Calculated properties

Cd$_3$Hg$_2$S$_4$Te (100) surface (Imm2, No. 44), 8.5 Å slab
functional: r2SCAN
E$_{surf}$: 0.31 J/m2

IrO$_3$ (11$\bar{2}$0) surface (R$\bar{3}$c, No. 167), 4.8 Å slab
functional: MACE-MPA-0 (machine-learned potential)
E$_{surf}$: 0.57 J/m2

Cs2ThI6 (P-3m1), (10-10) surface, 21.7 Å film
functional: r2SCAN
E$_{surf}$: 0.07 J/m2

NiAu$_5$Cu$_6$ (010) surface (Cmmm, No. 65), 17.5 Å slab
functional: PBEsol
E$_{surf}$: 1.41 J/m2

CdHg$_2$STe$_2$ (100) surface (Imm2, No. 44), 4.5 Å slab
functional: PBEsol
E$_{surf}$: 0.19 J/m2

Ba$_3$Pt$_7$Ga$_2$ (100) surface (C2/m, No. 12), 9.2 Å slab
functional: SOGGA
remark: doubtful: it includes the strain energy of another functional's geometry
E$_{surf}$: 1.25 J/m2

Ca$_2$Fe$_2$Ge$_2$N (010) surface (C2/m, No. 12), 9.8 Å slab
functional: HSE06
remark: doubtful: it includes the strain energy of another functional's geometry
E$_{surf}$: 1.44 J/m2

Ba3Pd2Cu2 (C2/m), (010) surface, 4.4 Å film
functional: PET-OMat-S (machine-learned potential)
E$_{surf}$: 0.47 J/m2

SrGa$_2$Al (001) surface (Pnma, No. 62), 17.2 Å slab
functional: PBEsol
E$_{surf}$: 0.88 J/m2

Sc2MnNiO6 (P21/c), (010) surface, 8.0 Å film
functional: PET-OMat-S (machine-learned potential)
remark: not the ground state
E$_{surf}$: 1.53 J/m2

Ca5Mg (P4/mmm), (110) surface, 11.1 Å film
functional: r2SCAN
E$_{surf}$: 0.53 J/m2

CdZn$_4$S$_5$ (100) surface (Imm2, No. 44), 5.8 Å slab
functional: LDA
remark: doubtful: it includes the strain energy of another functional's geometry
E$_{surf}$: 0.73 J/m2

LaZnPO (P4/nmm), (101) surface, 7.3 Å film
functional: PET-OMAD-S (machine-learned potential)
E$_{surf}$: 0.61 J/m2

AgCu$_2$Al$_2$ (100) surface (P4/mbm, No. 127), 10.7 Å slab
functional: HISS
remark: doubtful: it includes the strain energy of another functional's geometry
E$_{surf}$: 1.08 J/m2

CdIn$_2$GeAs$_4$ (100) surface (I$\bar{4}$2m, No. 121), 6.0 Å slab
functional: r2SCAN
E$_{surf}$: 0.82 J/m2

ZnTiO$_3$ (100) surface (P$\bar{1}$, No. 2), 9.9 Å slab
functional: SevenNet-l3i5 (machine-learned potential)
E$_{surf}$: 0.41 J/m2